Computed values

Calculations on the etch step (*Si)(*SiH)2Si• + BCl3(g) → (*Si)(*SiH)2SiCl + BCl2(g) (the dangling bond taking Cl from BCl3) on H/Si(110) at a coverage of one H on every top-layer Si atom (lateral cell size: 1.25 nm²) with transition-state theory on HSE06-D3(BJ)//r2SCAN+rVV10 (remark: this method missed its lab check on barriers; semilocal DFT tends to lower or remove radicals' barriers; the products lie above the transition state) yield a log10 of the reaction rate per free site in s⁻¹ from the gas phase at 1 Torr and 25 °C of -10.0, a log10 of the reaction rate per free site in s⁻¹ from the gas phase at 1 Torr and 250 °C of -4.7, a log10 of the reaction rate per free site in s⁻¹ from the gas phase at 1 Torr and 600 °C of -1.7, a decadic logarithm of the barrier-crossing rate constant in s⁻¹ from the adsorbed state at 25 °C of -4.7, a decadic logarithm of the barrier-crossing rate constant in s⁻¹ from the adsorbed state at 250 °C of 2.7 and a decadic logarithm of the barrier-crossing rate constant in s⁻¹ from the adsorbed state at 600 °C of 6.7. With transition-state theory on ωB97M-V//r2SCAN+rVV10, we obtain for the reaction O-Co(C5H5)* + HCOOH → O-Co(O2CH)* + CpH (co-reactant's ligand exchange; following O-H* + CoCp2 → O-Co(C5H5)* + CpH; the grafted Co is bonded to one O and one OH of the surface) on hydroxylated (101) surface of α-cristobalite SiO2, 4.9 OH nm⁻², all single silanols (1.63 nm² simulation cell) (remark: r2SCAN+rVV10 missed its lab check on barriers; a lower path may exist; a spin crossing wasn't calculated; its electronic state is in doubt; the reference surface isn't in its lowest form) a log10 of the reaction rate per free site in s⁻¹ from the gas at 1 Torr and 100 °C of 4.4, a log10 of the reaction rate per free site in s⁻¹ from the gas at 1 Torr and 200 °C of 3.7, a log10 of the reaction rate per free site in s⁻¹ from the gas at 1 Torr and 300 °C of 3.3, a log10 of the reaction rate per free site in s⁻¹ from the gas at 1 Torr and 400 °C of 3.1, a log k (base 10, s⁻¹) referenced to the adsorbed state, T = 100 °C of 5.8 and a log k (base 10, s⁻¹) referenced to the adsorbed state, T = 200 °C of 7.4. With transition-state theory on HSE06-D3(BJ)//r2SCAN+rVV10, we obtain for the etch step (*GeH)(*Si)2Si(OH) + HCl(g) → (*GeH)(*Si)SiCl(OH) + *SiH (HCl breaking the Si-Si back bond) on Si0.5Ge0.5(100), OH-terminated Si and H-terminated Ge in each dimer, on alternate sides of the row (initial-state d(Si–O) = 1.66 Å, d(Si–Si) = 2.35, 2.37 Å, d(Si–Ge) = 2.47 Å, 1.22 nm² surface cell) (remark: r2SCAN+rVV10 missed its lab check on barriers; a lower path may exist; one random arrangement of the alloy) a log10 of the reaction rate per free site (s⁻¹) from the gas at 1 Torr and 25 °C of -15.6, a log10 of the reaction rate per free site (s⁻¹) from the gas at 1 Torr and 250 °C of -7.7, a log10 of the reaction rate per free site (s⁻¹) from the gas at 1 Torr and 600 °C of -3.4, a common logarithm of the elementary-step rate constant in s⁻¹ at 25 °C, referenced to the adsorbed state of -13.6, a common logarithm of the elementary-step rate constant in s⁻¹ at 250 °C, referenced to the adsorbed state of -2.4 and a common logarithm of the elementary-step rate constant in s⁻¹ at 600 °C, referenced to the adsorbed state of 3.6. With transition-state theory on rev-vdW-DF2//r2SCAN+rVV10, we obtain for the reaction Ga(CH3)3(g) → Ga(CH3)2* + CH3* (dissociative adsorption; Ga(CH3)2 goes to the As atom and CH3 to the Ga atom) at two bonded surface atoms (bare Ga and bare As) on clean GaAs(111)A-(2×2) surface (1.66 nm² simulation cell) (remark: r2SCAN+rVV10 missed its lab check on barriers) a log10 of the reaction rate per free site in s⁻¹ from the gas at 1 Torr and 400 °C of 0.7, a log10 of the reaction rate per free site in s⁻¹ from the gas at 1 Torr and 550 °C of 0.4, a log10 of the reaction rate per free site in s⁻¹ from the gas at 1 Torr and 700 °C of 0.3, a log k (base 10, s⁻¹) referenced to the adsorbed state, T = 400 °C of 9.7, a log k (base 10, s⁻¹) referenced to the adsorbed state, T = 550 °C of 10.0 and a log k (base 10, s⁻¹) referenced to the adsorbed state, T = 700 °C of 10.2. With transition-state theory on HSE06-D3(BJ)//r2SCAN+rVV10, we obtain for the etch step (*Ge)(*GeH)2GeBr + H2O(g) → (*Ge)(*GeH)GeBr(OH) + *GeH2 (H2O breaking the Ge-Ge chain bond) on H/Ge(110) at a coverage of one H on every top-layer Ge atom (lateral cell size: 1.36 nm²) (remark: r2SCAN+rVV10 missed its lab check on barriers) a log10 of the reaction rate per free site in s⁻¹ from the gas phase at 1 Torr and 25 °C of -38.9, a log10 of the reaction rate per free site in s⁻¹ from the gas phase at 1 Torr and 250 °C of -21.1, a log10 of the reaction rate per free site in s⁻¹ from the gas phase at 1 Torr and 600 °C of -11.5, a decadic logarithm of the barrier-crossing rate constant in s⁻¹ from the adsorbed state at 25 °C of -33.2 and a decadic logarithm of the barrier-crossing rate constant in s⁻¹ from the adsorbed state at 250 °C of -14.4. With transition-state theory on r2SCAN+rVV10, we obtain for the reaction O-Zr(NMe2)3* + H2O → O-Zr(NMe2)2(OH)* + HNMe2 (co-reactant's ligand exchange; following O-H* + Zr(NMe2)4 → O-Zr(NMe2)3* + HNMe2; the grafted Zr is bonded to two O and one OH of the surface) on amorphous Ta2O5 with a surface OH concentration of 4.7 per nm² (1.27 nm² simulation cell) (remark: this method missed its lab check on barriers; a higher saddle may lie on the way; one patch of a glass that a learned potential made; the reference surface relaxed to a lower form; the starting fragment isn't quite the equation's) a log10 of the reaction rate per free site in s⁻¹ from the gas at 1 Torr and 100 °C of 1.3, a log10 of the reaction rate per free site in s⁻¹ from the gas at 1 Torr and 200 °C of 1.5, a log10 of the reaction rate per free site in s⁻¹ from the gas at 1 Torr and 300 °C of 1.7, a log10 of the reaction rate per free site in s⁻¹ from the gas at 1 Torr and 400 °C of 1.8, a log k (base 10, s⁻¹) referenced to the adsorbed state, T = 100 °C of 1.6 and a log k (base 10, s⁻¹) referenced to the adsorbed state, T = 200 °C of 3.8. Calculations on the etch step NF3(g) → F (on 1 Ru) + NF2 (on 1 Ru) (NF3 breaking its N-F bond) on pristine RuO2(110) surface (in-plane supercell area: 1.18 nm2) with transition-state theory on r2SCAN+rVV10 (remark: not checked against measurements; r2SCAN+rVV10's magnetism here may be an artefact) yield a log10 of the reaction rate per free site (s⁻¹) from the gas at 1 Torr and 600 °C of 4.3, a common logarithm of the elementary-step rate constant in s⁻¹ at 25 °C, referenced to the adsorbed state of 9.3, a common logarithm of the elementary-step rate constant in s⁻¹ at 250 °C, referenced to the adsorbed state of 10.7 and a common logarithm of the elementary-step rate constant in s⁻¹ at 600 °C, referenced to the adsorbed state of 11.5. Calculations on the reaction WF6 → WF5* + F* (dissociative adsorption) on clean monoclinic WO3(001) (1.08 nm² simulation cell) with transition-state theory on RPBE//r2SCAN+rVV10 (remark: r2SCAN+rVV10 missed its lab check on barriers) yield a log10 of the reaction rate per free site in s⁻¹ from the gas at 1 Torr and 100 °C of -18.7, a log10 of the reaction rate per free site in s⁻¹ from the gas at 1 Torr and 200 °C of -14.8, a log10 of the reaction rate per free site in s⁻¹ from the gas at 1 Torr and 300 °C of -12.2 and a log10 of the reaction rate per free site in s⁻¹ from the gas at 1 Torr and 400 °C of -10.3. Calculations on the etch step CF4(g) → CF3 (on 1 Ag) + F (on 3 Ag) (CF4 breaking its C-F bond) on Ag(111) at zero adsorbate coverage (in-plane supercell area: 1.15 nm2) with transition-state theory on rev-vdW-DF2//r2SCAN+rVV10 (remark: not checked against measurements) yield a log10 of the reaction rate per free site (s⁻¹) from the gas at 1 Torr and 25 °C of -26.7, a log10 of the reaction rate per free site (s⁻¹) from the gas at 1 Torr and 250 °C of -13.3, a log10 of the reaction rate per free site (s⁻¹) from the gas at 1 Torr and 600 °C of -6.0 and a common logarithm of the elementary-step rate constant in s⁻¹ at 25 °C, referenced to the adsorbed state of -18.3. With transition-state theory on ωB97M-V//r2SCAN+rVV10, we obtain for the ligand transfer F* + BCl3 → Cl* + BFCl2, which hands Cl to the added Zr atom (originally bonded to 6 F) on β-ZrF4(100) with one added ZrF4 unit (1.54 nm² cell) (remark: r2SCAN+rVV10 missed its lab check on barriers) a log10 of the reaction rate per free site (s⁻¹) from the gas at 1 Torr and 150 °C of 3.8, a log10 of the reaction rate per free site (s⁻¹) from the gas at 1 Torr and 250 °C of 3.3, a log10 of the reaction rate per free site (s⁻¹) from the gas at 1 Torr and 350 °C of 2.9 and a common logarithm of the elementary-step rate constant in s⁻¹ at 150 °C, referenced to the adsorbed state of 12.0. With transition-state theory on rev-vdW-DF2//r2SCAN+rVV10, we obtain for the reaction O-Sn(tBu)(NMe2)2* + H2O → O-Sn(tBu)(NMe2)(OH)* + HNMe2 (co-reactant's ligand exchange; following O-H* + Sn(tBu)(NMe2)3 → O-Sn(tBu)(NMe2)2* + HNMe2; the grafted Sn is bonded to one O and one OH of the surface) on hydroxyl-terminated β-Ga2O3(010), 5.8 terminal OH and 5.8 bridging OH per nm² (1.37 nm² simulation cell) (remark: r2SCAN+rVV10 missed its lab check on barriers; a higher saddle may lie on the way; a lower path may exist; the barrier may be largely the molecule's release from another site) a log10 of the reaction rate per free site in s⁻¹ from the gas at 1 Torr and 100 °C of 1.2, a log10 of the reaction rate per free site in s⁻¹ from the gas at 1 Torr and 200 °C of 1.4, a log10 of the reaction rate per free site in s⁻¹ from the gas at 1 Torr and 300 °C of 1.6, a log10 of the reaction rate per free site in s⁻¹ from the gas at 1 Torr and 400 °C of 1.7, a log k (base 10, s⁻¹) referenced to the adsorbed state, T = 100 °C of 4.1 and a log k (base 10, s⁻¹) referenced to the adsorbed state, T = 200 °C of 6.1. With transition-state theory on HSE06-D3(BJ)//r2SCAN+rVV10, we obtain for the reaction O-GaEt2* + H2O → O-GaEt(OH)* + C2H6 (co-reactant's ligand exchange; following O-H* + GaEt3 → O-GaEt2* + C2H6; the grafted Ga is bonded to one O and one OH of the surface) on hydroxylated α-Al2O3(0001), with 15.3 bridging OH per nm² (1.37 nm² cell) (remark: r2SCAN+rVV10 missed its lab check on barriers) a log10 of the reaction rate per free site (s⁻¹) from the gas phase at 1 Torr and 100 °C of -4.4, a log10 of the reaction rate per free site (s⁻¹) from the gas phase at 1 Torr and 200 °C of -3.0, a log10 of the reaction rate per free site (s⁻¹) from the gas phase at 1 Torr and 300 °C of -2.0, a log10 of the reaction rate per free site (s⁻¹) from the gas phase at 1 Torr and 400 °C of -1.3, a decadic logarithm of the unimolecular rate constant (s⁻¹) for reaction of the adsorbed complex at 100 °C of -0.8 and a decadic logarithm of the unimolecular rate constant (s⁻¹) for reaction of the adsorbed complex at 200 °C of 2.2. Calculations on the etch step *TiF + HCl(g) → *TiF-Cl + H (on 1 O), where Cl is shared with Ti (HCl splitting its H-Cl bond) on anatase TiO2(101) fluorinated to 5.2 terminal plus 5.2 bridging F per nm² (at a site with one Ti that starts bonded to O at 1.86, O at 1.93, O at 1.93, O at 1.96, O at 2.00 and F at 1.98 Å, 1.16 nm² cell) with transition-state theory on RPBE//r2SCAN+rVV10 (remark: not checked against measurements; a lower path may exist) yield a log10 of the reaction rate per free site in s⁻¹ from the gas phase at 1 Torr and 25 °C of -40.7, a log10 of the reaction rate per free site in s⁻¹ from the gas phase at 1 Torr and 250 °C of -22.3 and a log10 of the reaction rate per free site in s⁻¹ from the gas phase at 1 Torr and 600 °C of -12.5. With transition-state theory on RPBE//r2SCAN+rVV10, we obtain for the etch step (*N)2(*NH)Si(SH) + HCl(g) → (*N)2(*NH)SiCl + H2S(g) (HCl replacing SH) on (0001) surface of β-Si3N4 terminated by NH2 (6.0 nm⁻²) and NH (6.0 nm⁻²) (lateral cell size: 1.50 nm²) (remark: r2SCAN+rVV10 missed its lab check on barriers; a higher saddle may lie on the way; a lower path may exist; the saddle may be that of another motion) a log10 of the reaction rate per free site in s⁻¹ from the gas phase at 1 Torr and 250 °C of -10.0 and a log10 of the reaction rate per free site in s⁻¹ from the gas phase at 1 Torr and 600 °C of -4.5. With transition-state theory on ωB97M-V//r2SCAN+rVV10, we obtain for the reaction Fe(CO)5 → Fe(CO)4* + CO (neutral ligand's displacement) on hydroxylated monoclinic HfO2(-111), with 2.3 terminal OH and 2.3 bridging OH per nm² (1.31 nm² cell) (remark: not checked against measurements; its electronic state is in doubt) a log10 of the reaction rate per free site in s⁻¹ from the gas at 1 Torr and 100 °C of -8.1, a log10 of the reaction rate per free site in s⁻¹ from the gas at 1 Torr and 200 °C of -6.4, a log10 of the reaction rate per free site in s⁻¹ from the gas at 1 Torr and 300 °C of -5.2, a log10 of the reaction rate per free site in s⁻¹ from the gas at 1 Torr and 400 °C of -4.3, a log k (base 10, s⁻¹) referenced to the adsorbed state, T = 100 °C of -7.1 and a log k (base 10, s⁻¹) referenced to the adsorbed state, T = 200 °C of -2.9. Calculations on the reaction NH2* + N2H4 → NHNH2* + NH3 (surface group's replacement) on GaN(10-10) with adsorbed NH2 (one per top Ga) and H (one per top N) (0.99 nm² simulation cell) with transition-state theory on r2SCAN+rVV10 (remark: not checked against measurements; a lower path may exist) yield a log10 of the reaction rate per free site in s⁻¹ from the gas at 1 Torr and 100 °C of -15.2, a log10 of the reaction rate per free site in s⁻¹ from the gas at 1 Torr and 200 °C of -11.8, a log10 of the reaction rate per free site in s⁻¹ from the gas at 1 Torr and 300 °C of -9.5, a log10 of the reaction rate per free site in s⁻¹ from the gas at 1 Torr and 400 °C of -7.9, a log k (base 10, s⁻¹) referenced to the adsorbed state, T = 100 °C of -10.8 and a log k (base 10, s⁻¹) referenced to the adsorbed state, T = 200 °C of -5.9. Calculations on the reaction O-H* + Si2Cl6 → O-Si(SiCl3)Cl2* + HCl (first ligand exchange; SiCl3 = trichlorosilyl) on amorphous InGaZnO4 with 6.9 OH per nm² (1.16 nm² cell) with transition-state theory on ωB97M-V//r2SCAN+rVV10 (remark: r2SCAN+rVV10 missed its lab check on barriers; a barrierless path may exist; a higher saddle may lie on the way; a lower path may exist; one patch of a glass that a learned potential made) yield a log10 of the reaction rate per free site in s⁻¹ from the gas at 1 Torr and 300 °C of 4.2 and a log10 of the reaction rate per free site in s⁻¹ from the gas at 1 Torr and 400 °C of 3.5. Calculations on the etch step *SbH + HBr(g) → Br (on 1 Ga) + *SbH-H (HBr splitting its H-Br bond; once the site has reacted with 1 HBr) on bare GaSb(110) (1.58 nm² cell) with transition-state theory on HSE06-D3(BJ)//r2SCAN+rVV10 (remark: not checked against measurements; a barrierless path may exist) yield a log10 of the reaction rate per free site in s⁻¹ from the gas phase at 1 Torr and 250 °C of 4.0, a log10 of the reaction rate per free site in s⁻¹ from the gas phase at 1 Torr and 600 °C of 3.7, a decadic logarithm of the barrier-crossing rate constant in s⁻¹ from the adsorbed state at 25 °C of 1.4, a decadic logarithm of the barrier-crossing rate constant in s⁻¹ from the adsorbed state at 250 °C of 6.4 and a decadic logarithm of the barrier-crossing rate constant in s⁻¹ from the adsorbed state at 600 °C of 9.1. With transition-state theory on HSE06-D3(BJ)//r2SCAN+rVV10, we obtain for the ligand transfer F* + BCl3 → Cl* + BFCl2, which hands Cl to a top Sn atom (originally bonded to 6 F; already with 1 Cl in place of as many F) on (001)-oriented SnF4 surface (in-plane supercell area: 1.65 nm2) (remark: r2SCAN+rVV10 missed its lab check on barriers; the products lie above the transition state) a log10 of the reaction rate per free site (s⁻¹) from the gas at 1 Torr and 150 °C of -7.9, a log10 of the reaction rate per free site (s⁻¹) from the gas at 1 Torr and 250 °C of -6.3, a log10 of the reaction rate per free site (s⁻¹) from the gas at 1 Torr and 350 °C of -5.2, a common logarithm of the elementary-step rate constant in s⁻¹ at 150 °C, referenced to the adsorbed state of 0.0, a common logarithm of the elementary-step rate constant in s⁻¹ at 250 °C, referenced to the adsorbed state of 2.0 and a common logarithm of the elementary-step rate constant in s⁻¹ at 350 °C, referenced to the adsorbed state of 3.5. With transition-state theory on ωB97M-V//r2SCAN+rVV10, we obtain for the reaction Zn(CH3)2(g) → ZnCH3* + CH3* (dissociative adsorption; ZnCH3 goes to the As atom and CH3 to the In atom) at two bonded surface atoms (bare In and bare As) on clean InAs(110) (1.57 nm² cell) (remark: r2SCAN+rVV10 missed its lab check on barriers) a log10 of the reaction rate per free site in s⁻¹ from the gas at 1 Torr and 400 °C of 3.9, a log10 of the reaction rate per free site in s⁻¹ from the gas at 1 Torr and 550 °C of 3.6, a log10 of the reaction rate per free site in s⁻¹ from the gas at 1 Torr and 700 °C of 3.4, a log k (base 10, s⁻¹) referenced to the adsorbed state, T = 400 °C of 8.9, a log k (base 10, s⁻¹) referenced to the adsorbed state, T = 550 °C of 9.6 and a log k (base 10, s⁻¹) referenced to the adsorbed state, T = 700 °C of 10.1. With transition-state theory on HSE06-D3(BJ)//r2SCAN+rVV10 with a ωB97M-V cluster correction, we obtain for the reaction Si3H8(g) → SiH(SiH3)2* + H* (dissociative adsorption; SiH(SiH3)2 goes to the Ge atom and H to the Sn atom) at the two atoms of one dimer (bare Ge and bare Sn) on otherwise H-covered Ge(001)-2×1 (2.56 nm² cell) (remark: r2SCAN+rVV10 missed its lab check on barriers; a lower path may exist) a log10 of the reaction rate per free site in s⁻¹ from the gas at 1 Torr and 300 °C of -3.5, a log10 of the reaction rate per free site in s⁻¹ from the gas at 1 Torr and 400 °C of -2.8, a log10 of the reaction rate per free site in s⁻¹ from the gas at 1 Torr and 500 °C of -2.2, a log k (base 10, s⁻¹) referenced to the adsorbed state, T = 300 °C of 2.4, a log k (base 10, s⁻¹) referenced to the adsorbed state, T = 400 °C of 3.9 and a log k (base 10, s⁻¹) referenced to the adsorbed state, T = 500 °C of 5.1. With transition-state theory on HSE06-D3(BJ)//r2SCAN+rVV10, we obtain for the ligand transfer F* + Hacac → acac* + HF, which hands acac to a top Ca atom (originally bonded to 7 F) on (111)-oriented CaF2 surface (in-plane supercell area: 1.52 nm2) (remark: r2SCAN+rVV10 missed its lab check on barriers; a lower path may exist; the products lie above the transition state) a log10 of the reaction rate per free site (s⁻¹) from the gas at 1 Torr and 150 °C of 1.1, a log10 of the reaction rate per free site (s⁻¹) from the gas at 1 Torr and 250 °C of 0.8, a log10 of the reaction rate per free site (s⁻¹) from the gas at 1 Torr and 350 °C of 0.7, a common logarithm of the elementary-step rate constant in s⁻¹ at 150 °C, referenced to the adsorbed state of 4.4, a common logarithm of the elementary-step rate constant in s⁻¹ at 250 °C, referenced to the adsorbed state of 5.9 and a common logarithm of the elementary-step rate constant in s⁻¹ at 350 °C, referenced to the adsorbed state of 7.0. Calculations on the ligand transfer F* + HCl → Cl* + HF, which hands Cl to a top Sc atom (originally bonded to 6 F) on ScF3(100) surface at a six-coordinate site (in-plane supercell area: 1.62 nm2) with transition-state theory on RPBE//r2SCAN+rVV10 (remark: r2SCAN+rVV10 missed its lab check on barriers; a barrierless path may exist; a higher saddle may lie on the way; a lower path may exist; the products lie above the transition state) yield a log10 of the reaction rate per free site (s⁻¹) from the gas at 1 Torr and 150 °C of -1.4, a log10 of the reaction rate per free site (s⁻¹) from the gas at 1 Torr and 250 °C of -0.8 and a log10 of the reaction rate per free site (s⁻¹) from the gas at 1 Torr and 350 °C of -0.4. Calculations on the ligand transfer F* + SiHCl3 → Cl* + SiHFCl2, which hands Cl to a top La atom (originally bonded to 9 F) on (0001)-oriented LaF3 surface (in-plane supercell area: 1.33 nm2) with transition-state theory on r2SCAN+rVV10 (remark: this method missed its lab check on barriers; a higher saddle may lie on the way; other bonds change too) yield a log10 of the reaction rate per free site (s⁻¹) from the gas at 1 Torr and 350 °C of 4.4, a common logarithm of the elementary-step rate constant in s⁻¹ at 150 °C, referenced to the adsorbed state of 10.1, a common logarithm of the elementary-step rate constant in s⁻¹ at 250 °C, referenced to the adsorbed state of 10.6 and a common logarithm of the elementary-step rate constant in s⁻¹ at 350 °C, referenced to the adsorbed state of 11.0.